Calculated properties

Crystal & Symmetry & Method & Result \\
\hline
orthorhombic Cu4 Ga1 La1 & Cmmm & DFT (PBEsol) & min. optical phonon freq. at Γ (imag. as negative) 71.07 cm^-1; λ$_e$-ph 0.389; electronic mean free path ℓ at 300 K 6.258 nm \\
Ni2CuGa3 & P-3m1 & hybrid DFT (HSE06) & min. optical phonon freq. at Γ (imag. as negative) 78.73 cm^-1 \\